Within HSE06+D3(BJ), ZrTi2SnS8 [P2/m] (biaxially strained by -0.75% in the (001) plane) is found to have a calculated energy gap of 0.72 eV.
Within DFT (r2SCAN), AlScZr2 [P4mm] is found to have a room-temperature resistivity of 63.3 μΩ-cm.
Ge2SnS3Se3 [P3m1] was studied in r2SCAN+D3(BJ), where its atomic volume equals 22.4 A^3/atom.
NaYIn2Br6 [R3] (sheared by +1.8% between the [0001] and [11-20] axes) was studied in DFT (r2SCAN), where its mean nearest-neighbor separation equals 2.903 Å, its minimum first-shell distance around Br equals 2.777 Å and its longest Br bond length in the first coordination shell equals 3.435 Å.